Density: calculated and measured

paramelaconite (Cu4O3)
- calculated, r2SCAN+U+rVV10: 6.1 g/cm³
- calculated, LDA: 6.294 g/cm³
- calculated, r2SCAN: 6.06 g/cm³
- calculated, PBE: 5.768 g/cm³
- calculated, PBEsol: 6.12 g/cm³
- lab: 6.04 g/cm³ (paramelaconite, tetragonal)

YB6 (Pm-3m)
- calculated, r2SCAN: 3.73 g/cm³
- calculated, PBEsol: 3.77 g/cm³
- calculated, PBE: 3.71 g/cm³
- calculated, r2SCAN+rVV10: 3.75 g/cm³
- calculated, LDA: 3.869 g/cm³
- lab: 3.67 g/cm³ (CaB6 type)

tetragonal Mo5Si3 (I4/mcm)
- calculated, PBE: 8.12 g/cm³
- calculated, r2SCAN+rVV10: 8.28 g/cm³
- calculated, r2SCAN: 8.23 g/cm³
- calculated, PBEsol: 8.326 g/cm³
- lab: 8.24 g/cm³ (tetragonal)
- lab: 8.2 g/cm³ (D8m)
- lab: 8.12 g/cm³ (D8m)

K2SeO4 (Pnma)
- calculated, r2SCAN+rVV10: 3.2 g/cm³
- calculated, r2SCAN: 3.1 g/cm³
- lab: 3066 kg/m³, or 3.066 g/cm³ (orthorhombic, 298 K)
- lab: 3.1 g/cm³
- lab: 3.07 g/cm³ (298 K)
- lab: 3.032 g/cm³ (phase II, orthorhombic Pnam)

B-type Sc2O3
- calculated, PBE: 4.06 g/cm³
- calculated, PBEsol: 4.199 g/cm³
- calculated, r2SCAN: 4.14 g/cm³
- calculated, HSE06: 4.15 g/cm³
- lab: 4.163 g/cm³ (monoclinic)

PrBe13 (Fm-3c)
- calculated, r2SCAN: 3.1 g/cm³
- lab: 3.076 g/cm³ (X-ray density)

6-MnP4
- calculated, r2SCAN: 4.1 g/cm³
- lab: 4.07 g/cm³ (triclinic 6-layer (6L), 298 K, X-ray density)

Cs2MgSn3Se8 (P212121)
- calculated, r2SCAN+rVV10: 4.56 g/cm³
- lab: 4.553 g/cm³ (orthorhombic, calculated from X-ray cell)

Pb(OH)I (Pnma)
- calculated, r2SCAN+rVV10: 6.83 g/cm³
- calculated, PBE: 6.38 g/cm³
- calculated, HSE06: 6.517 g/cm³
- calculated, r2SCAN: 6.59 g/cm³
- lab: 6.827 g/cm³ (iodolaurionite, single crystal, 288 K, specific gravity)

vacancy-ordered double perovskite K2SnCl6 (Fm-3m)
- calculated, r2SCAN: 2.722 g/cm³
- calculated, PBEsol: 2.787 g/cm³
- calculated, PBE: 2.537 g/cm³
- calculated, r2SCAN+rVV10: 2.82 g/cm³
- lab: 2.71 g/cm³ (cubic)
- lab: 2.7 g/cm³ (cubic I1_1)
- lab: 2.687 g/cm³ (specific gravity)

β-GeSe2 (P21/c)
- calculated, HSE06+D3: 4.61 g/cm³
- calculated, r2SCAN+D4: 4.27 g/cm³
- calculated, r2SCAN+rVV10: 4.34 g/cm³
- calculated, optB86b-vdW: 4.39 g/cm³
- lab: 4.39 g/cm³ (layered, α-GeS2 type)

orthorhombic-I TiO2
- calculated, r2SCAN: 4.78 g/cm³
- lab: 4.14 g/cm³ (brookite)
- lab: 4.123 g/cm³ (brookite, from unit cell)
- lab: 4.17 g/cm³ (brookite, theoretical density)

tetragonal PbTiO3 (P4mm)
- calculated, PBE: 7.162 g/cm³
- calculated, r2SCAN+U: 7.6 g/cm³
- calculated, HSE06: 7.41 g/cm³
- calculated, r2SCAN: 7.6 g/cm³
- calculated, PBEsol: 7.997 g/cm³
- lab: 7.9 g/cm³ (single crystal)

YbB12 (Fm-3m)
- calculated, PBEsol: 4.899 g/cm³
- calculated, LDA: 5.03 g/cm³
- calculated, r2SCAN: 4.84 g/cm³
- calculated, r2SCAN+rVV10: 4.85 g/cm³
- lab: 4.824 g/cm³ (UB12 type)

molysite (FeCl3) (R-3)
- calculated, r2SCAN+U: 2.72 g/cm³
- calculated, r2SCAN+rVV10: 2.95 g/cm³
- calculated, rVV10: 2.946 g/cm³
- calculated, r2SCAN: 2.76 g/cm³
- calculated, r2SCAN+U+rVV10: 2.92 g/cm³
- lab: 2.898 g/cm³ (298 K)
- lab: 2.9 g/cm³ (hexagonal, 298 K)
- lab: 2.904 g/cm³ (molysite)
- lab: 2.912 g/cm³ (molysite, calculated from cell, X-ray)

cubic GeTe
- calculated, r2SCAN: 6.232 g/cm³
- calculated, r2SCANh: 6.27 g/cm³
- calculated, PBEsol: 6.469 g/cm³
- calculated, PBE: 6.124 g/cm³
- calculated, HSE06: 6.3 g/cm³
- lab: 6.14 g/cm³ (halite)
- lab: 5.97 g/cm³ (NaCl type, solid at the melting point)
- lab: 6.19 g/cm³ (β, cubic)